Calculated properties

formula, case, method, remark, result
gas-phase dissociative ionization e⁻ + AlCl2(NMe2) → AlCl(NMe2)⁺ + Cl + 2 e⁻, -, r2SCAN-D4//ωB97X-D3(BJ), not checked against measurements, thermodynamic threshold energy at 0 K 12.25 eV
clean Ru(0001), "reaction Ru(dmbd)(CO)3 → Ru(dmbd)(CO)2* + CO* (Ru(dmbd)(CO)3 = tricarbonyl(2,3-dimethylbutadiene)ruthenium) at a full inhibitor layer of butanethiol (bound by BuSH → C4H9S* + ½ H2; 5.7 per nm²), surface cell area 1.57 nm²", optB88-vdW//r2SCAN+rVV10, "not checked against measurements; other bonds change too; the inhibitors move aside, over an unknown barrier; the top may be a constrained point on the way into the layer", energy of the transition state with respect to the separated reactants 3.42 eV
gas-phase reaction [B(OiPr)3]2 → 2 B(OiPr)3, -, PBE0-D3(BJ), not checked against measurements; the dimer is a loose pair, heat of dissociation at 298 K 29.0 kJ/mol; ΔS_rxn at 298 K and 1 bar 193 J/(mol K)
H-terminated Si(111) (one H per surface Si) after addition of 2.6 HCl per nm², "recoil ejection of H from the surface, H coordinated to 1 Si of the surface and sitting 0.70 Å below the top atom, one run after a 3.776 eV kick straight out along the normal, lateral cell area 1.15 nm², 0 K", r2SCAN molecular dynamics, -, peak retarding force on the recoiling hydrogen atom 3.03 eV/Å; upward displacement of the H atom at maximum force 0.53 Å; ejection angle from the surface normal as the H clears the surface 16 deg; lateral translational energy of H upon detachment from the surface 0.02 eV; E_k(slab) when the H gets clear of the surface 0.05 eV; max. displacement in the slab as the H gets clear 0.17 Å
bare Ru(0001) versus amorphous Si3N4 with 4.3 NH2 and 4.3 NH per nm², "initial uptake of tricarbonyl(2,3-dimethylbutadiene)ruthenium after the inhibitor bis(dimethylamino)dimethylsilane (100 Pa; a layer with a one-molecule gap in each cell wherever it stays), p_precursor = 10 Pa", transition-state theory on rev-vdW-DF2//r2SCAN+rVV10 (no better than guessing on published processes), "this method missed its lab check on sticking probabilities; first steps on ideal surfaces, not a film's selectivity; one patch of a glass that a learned potential made; the slab has a lower form; this approach missed its lab check on selectivity; uptake on Ru(0001) may be too high", log10 of the uptake rate ratio of Ru(0001) to Si3N4 at 150 °C 17.5; log10 of the uptake rate ratio of Ru(0001) to Si3N4 at 250 °C 15.0; log10 of the uptake rate ratio of Ru(0001) to Si3N4 at 350 °C 13.3
gas-phase reaction CH3CH2NHCH3 → CH3NHCH2 + CH3, -, a collision-limit estimate on CCSD(T)//PBE0-D3(BJ) with Lindemann falloff, not checked against measurements, "log k upper limit (base 10, k in s⁻¹) at 300 °C and 100 Pa N2 -12.1"
"amorphous mixed oxide of indium, gallium and zinc in the atomic proportions 1:4:1", "O atom (bonded to 3 Ga; 3.18 Å from the defect) at an O vacancy holding two H (charge +2; as one H on metal and a hydroxyl; the missing O was bonded to 1 In and 2 Ga; nearest metals Ga at 1.6 Å, Ga at 2.0 Å, In at 2.6 Å, Ga at 3.2 Å and Ga at 3.3 Å)", LAK on r2SCAN geometries, such values missed their lab check; a learned potential made the glass, ¹⁷O C_Q 4.81 MHz
pristine NiSi(010) in the Pnma setting with b as the smallest lattice parameter, "surface Si atom (bonded to 4 Ni and Si, and to C of the adsorbate; level with the adsorbate-free surface's top heavy atom) beside intact adsorbed acetic acid, θ = 0.89 nm⁻²", PBEsol ΔSCF on r2SCAN+rVV10 geometries, "its lab check passed, but had no case like this; the thin slab distorts; the surface is metastable, as it has a lower form; at best metastable, as a reacted form is lower", Fermi-referenced Si 2p3/2 XPS binding energy calibrated to a single measured peak 99.40 eV; E_B(Si 2p3/2) − E_B(substrate Si 2p3/2) -0.37 eV